Computed values

amorphous InZnO_x (In/Zn = 1/3), Zn atom (bonded to 4 O; 3.37 Å from the defect) at an O vacancy holding one H (charge -1; as H on metal; the missing O was bonded to 3 In and 1 Zn; nearest metals Zn at 1.8 Å, In at 1.9 Å, Zn at 2.0 Å, In at 2.8 Å and In at 3.7 Å)
functional: r²SCAN
remark: not checked against measurements; a learned potential made the glass; it may ionize in a larger cell; metals trap two of the electrons, and in HSE06 such forms are almost never as stable as charge +1; includes a lasting rearrangement of the glass; without the cell's charged background, about 0.2 eV higher per unit of positive charge; with the core hole its sign may differ
initial-state Zn 1s binding-energy shift (relative to its element's mean in the defect-free film): -0.05 eV
initial-state Zn 1s binding-energy shift (relative to the same atom without the defect): -0.25 eV

amorphous GaZnO_x (Ga/Zn = 2/1), Zn atom (bonded to 4 O; 2.88 Å from the defect) at an O vacancy (charge +2; the missing O was bonded to 3 Ga; nearest metals Ga at 2.3 Å, Ga at 2.4 Å, Ga at 2.7 Å, Zn at 2.9 Å and Ga at 3.1 Å)
functional: r²SCAN
remark: not checked against measurements; a learned potential made the glass; includes a lasting rearrangement of the glass; without the cell's charged background, about 0.2 eV higher per unit of positive charge; with the core hole its sign may differ
initial-state Zn 1s binding-energy shift (relative to its element's mean in the defect-free film): -0.61 eV
initial-state Zn 1s binding-energy shift (relative to the same atom without the defect): -0.02 eV

amorphous GaZnO_x (Ga/Zn = 1/1), Zn atom (bonded to 4 O; 3.58 Å from the defect) at an O vacancy holding one H (charge -1; as H on metal; the missing O was bonded to 2 Ga and 1 Zn; nearest metals Ga at 1.4 Å, Ga at 2.0 Å, Zn at 2.0 Å, Ga at 3.3 Å and Ga at 3.5 Å)
functional: r²SCAN
remark: not checked against measurements; a learned potential made the glass; metals trap two of the electrons; includes a lasting rearrangement of the glass; without the cell's charged background, about 0.2 eV higher per unit of positive charge; with the core hole its sign may differ
initial-state Zn 1s binding-energy shift (relative to its element's mean in the defect-free film): -0.62 eV
initial-state Zn 1s binding-energy shift (relative to the same atom without the defect): -0.21 eV

a-In–Ga–Zn–O with cation ratio In:Ga:Zn = 2:1:3, Zn atom (bonded to 4 O; 2.31 Å from the defect) at an O vacancy holding two H (charge +2; as one H on metal and a hydroxyl; the missing O was bonded to 4 In; nearest metals In at 2.2 Å, In at 2.2 Å, In at 2.5 Å, Zn at 3.0 Å and In at 3.1 Å)
functional: r²SCAN
remark: not checked against measurements; a learned potential made the glass; includes a lasting rearrangement of the glass; without the cell's charged background, about 0.2 eV higher per unit of positive charge; with the core hole its sign may differ
initial-state Zn 1s binding-energy shift (relative to its element's mean in the defect-free film): -0.04 eV
initial-state Zn 1s binding-energy shift (relative to the same atom without the defect): 0.04 eV

amorphous Ga-Zn oxide (Ga:Zn = 1:2), Zn atom (bonded to 4 O; 2.50 Å from the defect) at interstitial H (charge -1; as a hydroxyl; nearest metals Ga at 2.4 Å, Zn at 2.5 Å, Zn at 2.5 Å, Zn at 2.7 Å and Zn at 2.7 Å)
functional: r²SCAN
remark: not checked against measurements; a learned potential made the glass; metals trap two of the electrons, and in HSE06 such forms are almost never as stable as charge +1; includes a lasting rearrangement of the glass; without the cell's charged background, about 0.2 eV higher per unit of positive charge; with the core hole its sign may differ
initial-state Zn 1s binding-energy shift (relative to its element's mean in the defect-free film): 0.45 eV
initial-state Zn 1s binding-energy shift (relative to the same atom without the defect): 0.51 eV

amorphous InZnO_x (In/Zn = 1/5), Zn atom (bonded to 4 O; 2.93 Å from the defect) at interstitial H (charge -1; as a hydroxyl; nearest metals Zn at 2.4 Å, Zn at 2.6 Å, Zn at 2.7 Å, Zn at 2.9 Å and Zn at 3.0 Å)
functional: r²SCAN
remark: not checked against measurements; a learned potential made the glass; it may ionize in a larger cell; metals trap two of the electrons, and in HSE06 such forms are almost never as stable as charge +1; without the cell's charged background, about 0.2 eV higher per unit of positive charge; with the core hole its sign may differ
initial-state Zn 1s binding-energy shift (relative to its element's mean in the defect-free film): 0.04 eV
initial-state Zn 1s binding-energy shift (relative to the same atom without the defect): 0.02 eV

amorphous InZnO_x (In/Zn = 1/1), Zn atom (bonded to 4 O; 3.69 Å from the defect) at an O vacancy (charge +2; the missing O was bonded to 1 In and 2 Zn; nearest metals Zn at 2.1 Å, Zn at 2.1 Å, In at 2.5 Å, In at 3.4 Å and Zn at 3.5 Å)
functional: r²SCAN
remark: not checked against measurements; a learned potential made the glass; without the cell's charged background, about 0.2 eV higher per unit of positive charge; with the core hole its sign may differ
initial-state Zn 1s binding-energy shift (relative to its element's mean in the defect-free film): 0.15 eV
initial-state Zn 1s binding-energy shift (relative to the same atom without the defect): 0.60 eV

amorphous InZnO_x (In/Zn = 1/2), Zn atom (bonded to 4 O; 3.07 Å from the defect) at interstitial H (charge +1; as a hydroxyl; nearest metals Zn at 2.5 Å, Zn at 2.6 Å, Zn at 2.6 Å, Zn at 2.7 Å and Zn at 2.9 Å)
functional: r²SCAN
remark: not checked against measurements; a learned potential made the glass; without the cell's charged background, about 0.2 eV higher per unit of positive charge; with the core hole its sign may differ
initial-state Zn 1s binding-energy shift (relative to its element's mean in the defect-free film): -0.27 eV
initial-state Zn 1s binding-energy shift (relative to the same atom without the defect): -0.02 eV

a-In–Ga–Zn–O with cation ratio In:Ga:Zn = 1:1:2, Zn atom (bonded to 4 O; 2.92 Å from the defect) at interstitial H (charge -1; as a hydroxyl; nearest metals Zn at 2.4 Å, Zn at 2.5 Å, Zn at 2.5 Å, Ga at 2.5 Å and Zn at 2.9 Å)
functional: r²SCAN
remark: not checked against measurements; a learned potential made the glass; it may ionize in a larger cell; metals trap two of the electrons, and in HSE06 such forms are almost never as stable as charge +1; without the cell's charged background, about 0.2 eV higher per unit of positive charge; with the core hole its sign may differ
initial-state Zn 1s binding-energy shift (relative to its element's mean in the defect-free film): 0.26 eV
initial-state Zn 1s binding-energy shift (relative to the same atom without the defect): 0.22 eV

a-In–Ga–Zn–O with cation ratio In:Ga:Zn = 3:1:2, Zn atom (bonded to 6 O; 3.64 Å from the defect) at an O vacancy holding one H (charge +1; as H on metal; the missing O was bonded to 1 In and 2 Zn; nearest metals Zn at 1.9 Å, Zn at 2.0 Å, In at 2.1 Å, In at 3.3 Å and Ga at 3.4 Å)
functional: r²SCAN
remark: not checked against measurements; a learned potential made the glass; without the cell's charged background, about 0.2 eV higher per unit of positive charge; with the core hole its sign may differ
initial-state Zn 1s binding-energy shift (relative to its element's mean in the defect-free film): -0.29 eV
initial-state Zn 1s binding-energy shift (relative to the same atom without the defect): 0.03 eV

amorphous GaZnO_x (Ga/Zn = 1/5), Zn atom (bonded to 4 O; 3.71 Å from the defect) at interstitial H (charge +1; as a hydroxyl; nearest metals Ga at 2.4 Å, Zn at 2.4 Å, Zn at 2.5 Å, Ga at 2.6 Å and Zn at 2.7 Å)
functional: r²SCAN
remark: not checked against measurements; a learned potential made the glass; without the cell's charged background, about 0.2 eV higher per unit of positive charge; with the core hole its sign may differ
initial-state Zn 1s binding-energy shift (relative to its element's mean in the defect-free film): -0.18 eV
initial-state Zn 1s binding-energy shift (relative to the same atom without the defect): -0.03 eV

a-In–Ga–Zn–O with cation ratio In:Ga:Zn = 1:3:6, Zn atom (bonded to 3 O; to 4 O without the defect; 1.36 Å from the defect) at an O vacancy with one H 4.2 Å away (charge -1; as H on metal; the missing O was bonded to 1 Ga and 3 Zn; the metals nearest to the vacant site are Zn at 1.4 Å, Zn at 1.4 Å, Zn at 1.6 Å, Zn at 3.4 Å and Zn at 3.4 Å)
functional: r²SCAN
remark: not checked against measurements; a learned potential made the glass; metals trap two of the electrons, and in HSE06 such forms are almost never as stable as charge +1; without the cell's charged background, about 0.2 eV higher per unit of positive charge; with the core hole its sign may differ
initial-state Zn 1s binding-energy shift (relative to its element's mean in the defect-free film): 0.23 eV
initial-state Zn 1s binding-energy shift (relative to the same atom without the defect): 0.89 eV

amorphous GaZnO_x (Ga/Zn = 5/1), Zn atom (bonded to 4 O; to 3 O without the defect; 2.50 Å from the defect) at interstitial H (charge +1; as a hydroxyl; nearest metals Ga at 2.4 Å, Zn at 2.5 Å, Zn at 2.5 Å, Ga at 2.6 Å and Ga at 2.8 Å)
functional: r²SCAN
remark: not checked against measurements; a learned potential made the glass; without the cell's charged background, about 0.2 eV higher per unit of positive charge; with the core hole its sign may differ
initial-state Zn 1s binding-energy shift (relative to its element's mean in the defect-free film): 0.45 eV
initial-state Zn 1s binding-energy shift (relative to the same atom without the defect): 0.24 eV

non-crystalline InGaZnO4 formed by cooling at 270 kelvin per picosecond, Zn atom (bonded to 4 O; 2.65 Å from the defect) at interstitial H (charge -1; as a hydroxyl; nearest metals In at 2.4 Å, In at 2.6 Å, Zn at 2.6 Å, Zn at 2.8 Å and Ga at 2.9 Å)
functional: r²SCAN
remark: not checked against measurements; a learned potential made the glass; it may ionize in a larger cell; metals trap two of the electrons, and in HSE06 such forms are almost never as stable as charge +1; includes a lasting rearrangement of the glass; without the cell's charged background, about 0.2 eV higher per unit of positive charge; with the core hole its sign may differ
initial-state Zn 1s binding-energy shift (relative to its element's mean in the defect-free film): -0.48 eV
initial-state Zn 1s binding-energy shift (relative to the same atom without the defect): 0.14 eV

a-In–Ga–Zn–O with cation ratio In:Ga:Zn = 3:2:1, Zn atom (bonded to 4 O; to 5 O without the defect; 3.97 Å from the defect) at interstitial H (charge -1; as H on metal; nearest metals Zn at 1.7 Å, In at 1.8 Å, In at 2.6 Å, In at 3.3 Å and Ga at 3.7 Å)
functional: r²SCAN
remark: not checked against measurements; a learned potential made the glass; usually not the lowest form at this charge; without the cell's charged background, about 0.2 eV higher per unit of positive charge; with the core hole its sign may differ
initial-state Zn 1s binding-energy shift (relative to its element's mean in the defect-free film): 0.41 eV
initial-state Zn 1s binding-energy shift (relative to the same atom without the defect): 0.22 eV

a-In–Ga–Zn–O with cation ratio In:Ga:Zn = 5:1:6, Zn atom (bonded to 5 O; 3.71 Å from the defect) at an O vacancy with one H 3.2 Å away (charge -1; as H on metal; the missing O was bonded to 1 In, 1 Ga and 1 Zn; the metals nearest to the vacant site are In at 1.7 Å, In at 2.0 Å, In at 2.3 Å, Zn at 2.3 Å and Zn at 3.7 Å)
functional: r²SCAN
remark: not checked against measurements; a learned potential made the glass; the structure isn't a minimum in HSE06; metals trap two of the electrons, and in HSE06 such forms are almost never as stable as charge +1; without the cell's charged background, about 0.2 eV higher per unit of positive charge; with the core hole its sign may differ
initial-state Zn 1s binding-energy shift (relative to its element's mean in the defect-free film): 0.00 eV
initial-state Zn 1s binding-energy shift (relative to the same atom without the defect): 0.06 eV